Task: estimate the RPBE result for Ir self-diffusion along the coincidence interface of Ir(111) with Ti-terminated TiN(111) (matched at 16:13 surface cells, rotated by 13.9°, TiN strained by 0.8% and 0.8%) (remark: the same calculation in r2SCAN missed its lab check; an idealized interface; metastable, as the host can rebuild around the defect).
Answer: vacancy formation energy Ev^f (Ir) 1.14 eV